Computed values

DFT (LDA) predicts that a (110) film of Y5RuCu4 (about 7 Å thick, with Au for the outermost Cu) has a density of states N(E) averaged over approximately EF ± 0.2 eV of 0.777 states/eV per atom. DFT-PBEsol predicts that a neutral missing Pd atom (VPd) (11-fold site) in ScPd₅S (#123) (28-atom supercell, referenced to the pure elements) has a formation energy E_f of 1.14 eV. DFT-PBEsol gives a (110) film of Ru2Rh2NiAl5 (about 8 Å thick, with Ir for the outermost Ru) a workfunction of 4.96 eV. sX-LDA predicts that Cu₃TeS₃F (#160) has a theoretical max. energy gap near EF of 1.270 eV and a theoretical energy gap between occupied and unoccupied states of 1.270 eV.